DFT results

With DFT (r2SCAN), we obtain for the complex formed by an Al-for-Y substitution and a N-for-O substitution in C-type yttrium oxide (charge state +2, C1 symmetry) a d(N–O) at the defect of 1.413 Å, a ⟨d(Al–O)⟩ over 3 O neighbors of the defect Al of 1.802 Å and a total spin magnetic moment of 1 Bohr magnetons. Calculations on the complex formed by an Al-for-Zr substitution and a N-for-O substitution in monoclinic zirconia (charge state +3, 3-fold coordinated O site, C1 symmetry) with DFT (r2SCAN) yield a length of the shortest N–O bond at the defect center in a supercell of 72 lattice sites with single-k-point sampling of 1.302 Å, an average Al–O bond length (3 bonds of the defect Al, 72-site supercell, single k-point) of 1.842 Å and a total spin magnetic moment of 1 Bohr magnetons.